First-principles data

crystal	space group	system	method	specific surface energy [J m-2]
orthorhombic titanium monosilicide (TiSi)	Cmmm, #65	(1 0 0) face, slab thickness = 5.4 Å	LDA	1.92